AlB2-type ZrB₂ (space group P6/mmm) was studied in GGA-PBEsol, where its lattice parameter a equals 3.155 Å and its c-axis lattice parameter equals 3.507 Å. When it is measured, a = 3.17, c = 3.53 Å.
B2 NiAl was studied in GGA-PBEsol, where its lattice parameter a equals 2.862 Å. Experiment gives NiAl (Pm-3m) a = 2.88 Å (B2, kappa-iii precipitate in cast nickel-aluminium bronze).
Within GGA-PBEsol, wurtzite GaN co-doped with Mg (4.17% of cation sites) and Zr (4.17% of cation sites) (fully relaxed, single Ga₄₄Mg₂Zr₂N₄₈ SQS) (remark: not checked against measurements) is found to have a lattice parameter a of 3.208 Å and a c-axis lattice parameter of 5.199 Å.
the perovskite phase of SrTiO₃ ((001) film clamped to the lattice of SrIrO3, space group Ima2, pseudocubic axes a ≤ b) was studied in LDA (remark: not checked against measurements; its symmetry isn't settled), where its lattice parameter a equals 3.894 Å, its unit cell parameter b equals 3.894 Å, its c-axis lattice constant equals 3.823 Å, its cell volume per formula unit equals 57.97 Å^3 and its average M–X–M angle between connected octahedra equals 169.4 degrees.
Within LDA, (K, Ta) co-doped Ruddlesden-Popper Sr₃Ti₂O₇ (2 K on Sr sites and 2 Ta on Ti sites per 2 formula units) (lowest arrangement found, stress-free, space group C2, the ideal Ruddlesden-Popper cell's axes a ≤ b) (remark: not checked against measurements) is found to have a lattice parameter a of 3.872 Å, a unit cell parameter b of 3.872 Å, a c-axis lattice constant of 20.739 Å, a cell volume per formula unit of 155.46 Å^3 and an average M–X–M angle between connected octahedra of 165.9 degrees.
Within GGA-PBEsol, anatase-type TiO₂ doped with 1 Ti-site Al and 1 O-site Cl per 8 formula units (most stable configuration found, fully relaxed cell, P1 symmetry, ideal anatase axes with a ≤ b) (remark: not checked against measurements) is found to have a lattice parameter a of 3.742 Å, a unit cell parameter b of 3.905 Å, a c-axis lattice constant of 9.484 Å, a cell volume per formula unit of 34.65 Å^3 and a largest deviation of α, β or γ from 90° of 0.3 degrees.
vacancy-compensated layered hexagonal GaN (buckling fixed at zero, 12.5 cation% Be, 4.17% of N sites vacant) (fully relaxed, single Ga₄₂Be₆N₄₆ SQS) was studied in r²SCAN (remark: not checked against measurements), where its lattice parameter a equals 3.274 Å and its c-axis lattice parameter equals 4.738 Å.
Within GGA-PBEsol, anatase TiO2 with 2 Y for Ti and 1 W for Ti in 8 formula units (lowest arrangement found, stress-free, space group P1, the ideal anatase cell's axes a ≤ b) (remark: not checked against measurements; the anatase cell is partly reconstructed) is found to have a lattice parameter a of 3.720 Å, a unit cell parameter b of 3.836 Å, a c-axis lattice constant of 10.593 Å, a cell volume per formula unit of 37.12 Å^3 and a largest deviation of α, β or γ from 90° of 10.4 degrees.
Al-doped polar orthorhombic Hf₀.₅Zr₀.₅O₂ (Pca2₁) with Al on 6.25% of cation sites and charge-compensating vacancies on 1.56% of O sites ((111) film, -2% epitaxial strain, one Hf₁₅Zr₁₅Al₂O₆₃ SQS supercell) was studied in r²SCAN (remark: not checked against measurements; the polar phase is strongly distorted), where its lattice parameter a equals 5.241 Å, its b-axis lattice parameter equals 5.035 Å and its c-axis lattice parameter equals 5.057 Å.
Within GGA-PBEsol, zinc-blende Al₀.₆₇Sc₀.₃₃N doped with 6.25% Mg on the cation sublattice and compensated by 2.08% vacancies on the N sublattice (fully relaxed, single Al₂₉Sc₁₆Mg₃N₄₇ SQS) (remark: not checked against measurements) is found to have a lattice parameter a of 4.565 Å.
Pt2Al (space group Pnma) (axes b < a < c) was studied in r²SCAN, where its lattice parameter a equals 5.418 Å, its unit-cell parameter b equals 4.076 Å and its c-axis lattice parameter equals 7.933 Å.
Within r2SCAN+rVV10, Er-doped polar orthorhombic HfO₂ (Pca2₁) with Er on 6.25% of cation sites and charge-compensating vacancies on 1.56% of O sites ((001) film, 0% epitaxial strain, one Hf₃₀Er₂O₆₃ SQS supercell) (remark: not checked against measurements) is found to have a lattice parameter a of 5.244 Å, a b-axis lattice parameter of 5.032 Å and a c-axis lattice parameter of 5.071 Å.
Within HSE, Ga/Nb co-substituted Pca2₁ ZrO₂ (Ga on 3.12% of cation sites, Nb on 3.12% of cation sites) (fully relaxed, single Zr₃₀GaNbO₆₄ SQS) (remark: not checked against measurements) is found to have a lattice parameter a of 5.273 Å, a b-axis lattice parameter of 5.045 Å and a c-axis lattice parameter of 5.073 Å.
Within LDA, a rutile cell of 8 TiO₂ formula units with 1 Ti replaced with Y and 1 Li inserted interstitially (lowest-energy configuration found, relaxed to zero stress, space group P1, parent rutile axes with a ≤ b) (remark: not checked against measurements) is found to have a lattice parameter a of 4.637 Å, a unit cell parameter b of 4.782 Å, a c-axis lattice constant of 2.967 Å, a cell volume per formula unit of 32.85 Å^3 and a largest deviation of α, β or γ from 90° of 3.2 degrees.
layered hexagonal (held flat) ZnO with Mg on 50% of the cation sites (clamped to the wurtzite phase's (0001) plane at +3% biaxial strain, one quasi-random Zn24Mg24O48 cell) was studied in LDA (remark: not checked against measurements), where its lattice parameter a equals 3.312 Å and its c-axis lattice parameter equals 4.394 Å.
Within HSE, La/P co-substituted Pca2₁ Hf₀.₅Zr₀.₅O₂ (La on 6.25% of cation sites, P on 6.25% of cation sites) (fully relaxed, single Hf₁₄Zr₁₄La₂P₂O₆₄ SQS) (remark: not checked against measurements; the polar phase is strongly distorted; a more distorted form of the stress-free polar phase is lower) is found to have a lattice parameter a of 5.333 Å, a b-axis lattice parameter of 5.085 Å and a c-axis lattice parameter of 5.123 Å.
Within r2SCAN+rVV10, a TiO₂/ZrO₂ superlattice (rutile phase, (001) stacking) (5 and 1 cation planes in turn, stress-free, space group Cmcm, the ideal rutile cell's axes a ≤ b) (remark: not checked against measurements; the rutile cell can't hold a distortion that may lower it) is found to have a lattice parameter a of 4.635 Å, a unit cell parameter b of 4.635 Å, a c-axis lattice constant of 3.008 Å, a cell volume per formula unit of 32.30 Å^3 and a largest deviation of α, β or γ from 90° of 0.7 degrees.
Within r²SCAN, Ir (space group Fm-3m) is found to have a lattice parameter a of 3.853 Å.
Sc-doped polar orthorhombic Hf₀.₅Zr₀.₅O₂ (Pca2₁) with Sc on 6.25% of cation sites and charge-compensating vacancies on 1.56% of O sites ((111) film, -3% epitaxial strain, one Hf₁₅Zr₁₅Sc₂O₆₃ SQS supercell) was studied in r2SCAN+rVV10 (remark: not checked against measurements), where its lattice parameter a equals 5.169 Å, its b-axis lattice parameter equals 4.986 Å and its c-axis lattice parameter equals 5.037 Å.
Within HSE, polar orthorhombic (Pca21) HfO₂ with Zr on 50% of the cation sites (fully relaxed, single Hf₁₆Zr₁₆O₆₄ SQS) is found to have a lattice parameter a of 5.256 Å, a b-axis lattice parameter of 5.046 Å and a c-axis lattice parameter of 5.072 Å.
Within LDA, gallium- and scandium-doped Pca2_1 ZrO₂ with the two dopants on 6.25% and 6.25% of the cation sites respectively and 3.12% of the O sites vacant for charge compensation (fully relaxed, single Zr₂₈Ga₂Sc₂O₆₂ SQS) (remark: not checked against measurements; the polar phase is strongly distorted) is found to have a lattice parameter a of 5.192 Å, a b-axis lattice parameter of 5.017 Å and a c-axis lattice parameter of 5.030 Å.
Within GGA-PBEsol, HfRh3 (space group Pm-3m) is found to have a lattice parameter a of 3.895 Å. Measurements on it find a = 3.912 Å (Cu3Au type).
wurtzite AlN with Lu on 16.7% of the cation sites ((0001) film at +2% biaxial strain, one quasi-random Al40Lu8N48 cell) was studied in r²SCAN (remark: not checked against measurements), where its lattice parameter a equals 3.276 Å and its c-axis lattice parameter equals 4.970 Å.
yttrium- and titanium-doped Pca2_1 HfO₂ with the two dopants on 6.25% and 3.12% of the cation sites respectively and 1.56% of the O sites vacant for charge compensation (fully relaxed, single Hf₂₉Y₂TiO₆₃ SQS) was studied in HSE (remark: not checked against measurements), where its lattice parameter a equals 5.246 Å, its b-axis lattice parameter equals 5.055 Å and its c-axis lattice parameter equals 5.085 Å.